Calculated properties

Y4ZnTe3 (R-3m) was studied in r2SCAN+rVV10, where its bulk elastic modulus equals 64 GPa.
Within r²SCAN, the Sr₂P₂Se₆(102̄) surface (No. 14) is found to have a γ_surf of 0.27 J m-2.
the NaCaAsO₄(010) surface (No. 62) (on: cation) was studied in r²SCAN, where its adsorption energy E_ads of H₂O on a surface metal or metalloid cation equals -1.52 eV, its adsorption energy E_ads of NH₃ on a surface metal or metalloid cation equals -0.94 eV and its relative energy of adsorption ΔE_ad(H₂O) − ΔE_ad(NH₃) at a surface metal or metalloid ion equals -0.58 eV.
the Ta-Pd-Pt compound TaPd₆Pt (No. 139) was studied in r²SCAN, where its G equals 82 GPa and its Young's modulus equals 218 GPa.
Within r2SCAN+rVV10, Ca3Cu2Zn2P4 (P-3m1) is found to have a bulk elastic modulus of 80 GPa.
Cu₁₆Ga₁₅CrSe₂₄S₈ (No. 1) was studied in r²SCAN (remark: the magnetic order is undecided), where its maximum magnetic moment on an individual atom equals 2.95 μ_B, its saturation magnetization equals 0.03 T and its energy advantage of parallel spin alignment over the best alternative arrangement equals -1 meV per magnetic atom.
Within DD-RSH-CAM, as a correction to r2SCAN, the (010) facet of indium aluminum nitride (InAlN₂) (No. 26) is found to have a DD-RSH-CAM electron affinity of 3.17 eV and a DD-RSH-CAM ionization potential of the most stable surface of 6.12 eV.
Ni as a dilute alloying solute in hafnium nitride (Hf₆N₅) (No. 12) was studied in r²SCAN, where its dissolution energy of nickel equals 1.11 eV, its Ni solution enthalpy at saturation equals 1.93 eV and its change in supercell volume due to one Ni atom equals 11.2 Å3.
Within r2SCAN+rVV10, CuAu-type CuInSe₂ is found to have a weighted surface energy γ̄ (Wulff shape) of 0.53 J m-2, a surface area fraction of the dominant form on the equilibrium crystal shape of 52 %, a flatness of the Wulff polyhedron of 1.54, an elongation of the equilibrium crystal habit of 1, a sphericity of the equilibrium crystal shape of 0.89 and a ΔE_f (5 nm particle) of -0.427 eV per atom.
Within r²SCAN, Ca2TiO4 (Pbam) is found to have a formation energy from the elements of -3.36 eV per atom.
Within HSE06, strontium zinc oxide (SrZn₂O₃) (No. 71) is found to have a calculated electronic band gap of 3.02 eV.
Within r²SCAN, the Zr-Ag-Cd compound Zr₂AgCd (No. 123) is found to have a volume per atom of 20.8 Å3/atom.